crystal	space group	case	functional	remark	result	experiment
V2CO	R-3m	ε_biax = -4.5% in the (0001) plane	DFT-PBE	-	density of states within about 0.2 eV of the Fermi level 0.615 states/eV per atom; mean Fermi velocity 3.628 10⁵ m/s; energy relative to the unstrained cell 61.18 meV/atom; mean in-plane stress, positive in tension -24.02 GPa	-
Nb3HfN4	P-6m2	-	DFT-PBEsol	-	density of states within about 0.2 eV of the Fermi level 0.183 states/eV per atom	-
SnPbTe2	Pmma	-	DFT-PBEsol	doubtful	density of states within about 0.2 eV of the Fermi level 0.118 states/eV per atom	-
Pb2Ti3S2	R-3m	-	DFT-PBEsol	-	density of states within about 0.2 eV of the Fermi level 0.794 states/eV per atom	-
SnAuAg2	F-43m	-	LAK	-	density of states within about 0.2 eV of the Fermi level 0.237 states/eV per atom; mean Fermi velocity 10.35 10⁵ m/s	-
NbTaAsP	P3m1	sheared by +3.6% between the [11-20] and [0001] axes	SCAN	-	density of states within about 0.2 eV of the Fermi level 0.180 states/eV per atom	-
InGa2YN4	I-4m2	lattice parameters set to YSc2InN4 values	DFT-PBEsol	doubtful	density of states within about 0.2 eV of the Fermi level 0.034 states/eV per atom	-
TiPbS3	Pm-3m	at p = 6 GPa	DFT-PBEsol	-	density of states within about 0.2 eV of the Fermi level 0.317 states/eV per atom	-
δ-tantalum nitride	Fm-3m	-	DFT (LDA)	-	density of states within about 0.2 eV of the Fermi level 0.393 states/eV per atom	-
Ta2LaKO6	P4/mmm	-	DFT-r2SCAN	-	density of states within about 0.2 eV of the Fermi level 0.284 states/eV per atom	-
L11 CoPt	R-3m	-	vdW-DF-C09	-	density of states within about 0.2 eV of the Fermi level 1.084 states/eV per atom; mean Fermi velocity 3.849 10⁵ m/s; spin polarisation near the Fermi level -65.04 %; largest spin moment on one atom 1.821 μB	CoPt (CuAuI type, P4/mmm): ordered moment 1.6 μB (for Co, ordered)
TiNbAlC	P-3m1	+1.2% uniaxial strain along [0001]	DFT-PBE	-	density of states within about 0.2 eV of the Fermi level 0.310 states/eV per atom; energy relative to the unstrained cell 1.519 meV/atom; uniaxial stress, positive in tension 2.917 GPa	-